Calculated properties

TiNb₂Mn₃ (P4/mmm), (110) facet, film thickness 4.2 Å by PBEsol -> mean distance to the nearest neighbour 2.442 Å, distance between the film's outermost nuclei 2.314 Å, shortest distance between two atoms 2.429 Å
Cs₂TaBr₆ (P-3m1), (0001) facet, film thickness 18.8 Å by r²SCAN -> mean distance to the nearest neighbour 2.835 Å, distance between the film's outermost nuclei 15.69 Å, shortest distance between two atoms 2.565 Å
NbMo (Fd-3m), (111) facet, film thickness 11.1 Å by r²SCAN -> mean distance to the nearest neighbour 2.645 Å, distance between the film's outermost nuclei 9.538 Å, shortest distance between two atoms 2.456 Å
SrPdNiSb₂ (P4/nmm), (100) facet, film thickness 9.0 Å by r²SCAN -> mean distance to the nearest neighbour 2.659 Å, distance between the film's outermost nuclei 7.236 Å, shortest distance between two atoms 2.457 Å
MgTi2Ir2, (101) film, about 11 Å thick (on the ordered crystal's own axes), with Co for the outermost Ir by PBEsol -> mean distance to the nearest neighbour 2.541 Å, height between the outermost atoms 9.949 Å, distance from a replaced site to the nearest atom of the rest of the film 2.167 Å
SmOs2 (P63/mmc), (10-10) surface, 13.7 Å film by PBEsol -> mean distance to the nearest neighbour 2.700 Å, distance between the film's outermost nuclei 12.76 Å, shortest distance between two atoms 2.414 Å
silver chloride (P4₂/mnm), (110) facet, film thickness 17.5 Å by PBEsol -> mean distance to the nearest neighbour 2.480 Å, distance between the film's outermost nuclei 13.85 Å, shortest distance between two atoms 2.368 Å
Pd5Au2Zn2 (C2/m), (010) surface, 4.0 Å film by r²SCAN -> mean distance to the nearest neighbour 2.603 Å, distance between the film's outermost nuclei 2.317 Å, shortest distance between two atoms 2.543 Å
scandium(III) telluride (R-3), (11-20) facet, film thickness 3.5 Å by HSE06 -> mean distance to the nearest neighbour 2.751 Å, distance between the film's outermost nuclei 2.482 Å, shortest distance between two atoms 2.719 Å
Ba₂SrSb₂ (P-3m1), (11-20) facet, film thickness 8.6 Å by r²SCAN -> mean distance to the nearest neighbour 3.367 Å, distance between the film's outermost nuclei 6.386 Å, shortest distance between two atoms 3.323 Å
MgY2S3 (I4/mmm), (110) surface, 10.7 Å film by r²SCAN -> mean distance to the nearest neighbour 2.601 Å, distance between the film's outermost nuclei 8.540 Å, shortest distance between two atoms 2.496 Å
Li₄SeO₅ (C2/c), (001) facet, film thickness 11.6 Å by HSE06 -> mean distance to the nearest neighbour 1.798 Å, distance between the film's outermost nuclei 10.35 Å, shortest distance between two atoms 1.680 Å
Zr₂TaSi₂ (P4/mbm), (100) facet, film thickness 6.8 Å by r²SCAN -> mean distance to the nearest neighbour 2.599 Å, distance between the film's outermost nuclei 5.591 Å, shortest distance between two atoms 2.444 Å
silver nickelate (C2/m), (100) facet, film thickness 15.6 Å by r²SCAN -> mean distance to the nearest neighbour 1.915 Å, distance between the film's outermost nuclei 14.81 Å, shortest distance between two atoms 1.837 Å
Zn₂SnGeAs₄ (I-4), (100) facet, film thickness 5.7 Å by HSE06 -> mean distance to the nearest neighbour 2.438 Å, distance between the film's outermost nuclei 6.030 Å, shortest distance between two atoms 2.399 Å
TiVMo₂N₄ (P-6m2), (11-20) facet, film thickness 5.6 Å by r²SCAN -> mean distance to the nearest neighbour 1.977 Å, distance between the film's outermost nuclei 4.194 Å, shortest distance between two atoms 1.877 Å